We ran DFT-LDA on InSbO3 (space group R3m, rhombohedral) and found that its volume is 15.3 Å³ per atom.
When Ga3Sc4N7 (space group Immm, orthorhombic) (with the lattice vectors of Sc4In3N7) is calculated with HSE, the theoretical band gap is 2.27 eV.